Simulation summary

Calculations on CuKS (space group Cmcm, #63) with r2SCAN+rVV10 yield an atomic volume of 26.4 Å³ per atom.

Calculations on HfScN2 (space group P63/mmc, #194) with r2SCAN yield a r2SCAN plasma frequency of 3.97 eV, a r2SCAN resistivity of a square wire of width 8 nm at room temperature of 39.3 μΩ-cm, an electrical resistivity due to phonon scattering at 77 K, calculated with Ziman's formula and the r2SCAN functional of 1.59 μΩ-cm, a Drude momentum relaxation time at room temperature calculated with r²SCAN of 14.1 fs, a r2SCAN phonon-limited TCR at room temperature of 0.478 % per K and a ratio of the largest to the smallest principal resistivity calculated with r2SCAN of 1.18.

Calculations on Bi2CdYBaLi5Sb2 (space group P3m1, #156) with r2SCANh yield a ΔEf of -0.86 eV/atom.

Calculations on VTa9O25 (space group I-4, #82) with HSE06 yield a computed minimum direct band gap of 4.23 eV, a density of 7.30 g/cm3 and a formation energy ΔEcp relative to the most competing phases of -15 meV per atom.

Calculations on AlLu3SrSiO9 (space group P21/c, #14) with r2SCAN yield a ΔEf of -3.54 eV/atom.

Calculations on InDyO3 (space group R-3, #148) with r2SCAN yield a ΔEf of -2.83 eV/atom.

With r2SCAN+rVV10, we obtain for α-AlKH4 a density of 1.32 g/cm3, a formation energy ΔEcp relative to the most competing phases of -34 meV per atom and an E_coh per atom of 2.61 eV/atom. Measurements on it find a density of 1.24 g/cm³.

Calculations on CH (space group R-3m) with rev-vdW-DF2 yield a computed E_gap of 3.46 eV.

Calculations on Mg2Zn5Al2(Br2Cl)2(OH)14F4 (space group P-1) with r2SCAN+rVV10 with independent particles and HSE06's gap yield a polarization anisotropy of the absorption onset of 3.44 eV, a high-frequency dielectric constant ε∞ in the independent-particle approximation of 3.13 and a maximum theoretical power conversion efficiency (PCE) of a solar absorber layer 500 nm thick of 1.5 %.

With r2SCAN, we obtain for SrCu9Au4 (space group P-31m) a ΔEf of -0.07 eV/atom.

With r2SCAN, from the optical spectrum, we obtain for LiPo4Te3 (space group P3121, #152) (wavelength: 633, thickness: 10) a conduction-electron plasma energy of 5.29 eV.

Calculations on YSr3O4 (space group Pm-3m, #221) with r2SCAN yield a shear modulus of 69 GPa and a Young modulus of 171 GPa.